Computed values

## tetragonal BaAu2Sn2 in I4/mmm
GGA-PBEsol results
calculated electronic band gap: 0.00 eV